| compound | case | theory | remark | Rice-Wang change in cleavage work per impurity atom (negative when embrittling), impurity left on the TiSi₂ side of the cleaved interface [eV] | solute effect on work of separation, ΔW_sep per unit area, solute on the TiSi₂ cleavage surface [J/m2] |
|---|---|---|---|---|---|
| Cl substituting for Si at the metastable form of the coincidence interface of C54 TiSi2(001) with N-terminated TiN(111) | 1 solute per 1.38 nm², 7:19 surface-cell coincidence, twist 4.2°, TiN strain -3.1% and -3.6%, axes set so that a < b < c | DFT (r2SCAN) | this method missed its lab check; an idealized interface, with no sites tried inside the TiN; the clean interface may be only metastable; the fracture surfaces are metastable; the host has moments that may be an artifact; the conductor would break within itself first | -3.12 | -0.36 |